- ordered MgSn0.5Si0.5N2 (I-4, no. 82): DFT (PBEsol) average volume per atom 12.2 Å³ per atom